| Crystal | Symmetry | System | Theory | Result |
|---|---|---|---|---|
| Ba2CoPO6 | Fm-3m | ferromagnetic | r2SCAN meta-GGA | volume 12 Å³ per atom |
| ScHSSe | Cmc21 | +3% biaxial strain in the (010) plane, other dimensions held | HSE06+D3(BJ) | calculated smallest direct gap 2.532 eV; median energy of the optical transitions 6.055 eV |